A Si atom (bonded to 5 O at 1.66 to 1.81 Å; 1.8 Å from the defect's centre; 3.9 Å into the amorphous SiO2 from the interface) at an O dangling bond (backed by one Si) (charge -1; 3.1 Å into the amorphous SiO2 from the interface) in a stack of SiO2 on Si(001) (model 4) was studied in r2SCAN ΔSCF on HSE06 geometries (remark: atoms' shifts narrowly missed their lab check; one small model of the interface; the frozen core made Si's shifts 12% too large in test molecules), where its ΔBE (Si 2p, same atom, with defect minus without) equals -1.04 eV.